First-principles data

Q: What does r²SCAN+rVV10 give for Ta4GeC3 (#194)?
A: The mass density is 13.79 g/cc, the E_compound − E_competing phases is 22 meV atom⁻¹, the crystal binding energy relative to isolated atoms is 8.20 eV/atom and the density of states at the Fermi level is 0.41 per eV per atom.

Q: What does r2SCAN give for MnB (Cmcm)?
A: The mass density is 6.54 g/cc, the E_compound − E_competing phases is 11 meV atom⁻¹, the crystal binding energy relative to isolated atoms is 5.17 eV/atom and the density of states at the Fermi level is 0.31 per eV per atom.
Experimentally, MnB (orthorhombic, Pnma) has a density of 6.45 g/cm³.